formula, space group, case, method, result
Nb3Ru(001) surface, Cmcm, film 9.0 angstroms in thickness, r²SCAN, surface energy 2.5 J/m2
Mg4Pt2Ag, R-3m, -, PET-MAD-S 1.6 (machine-learned potential), lowest optical phonon at the zone centre (negative if imaginary) 64.44 cm⁻¹